CdZn2S3 [R3], N substituting for S (site 4 of 4), 1 in 12
functional: DFT-PBE
substitution energy: 3.51 eV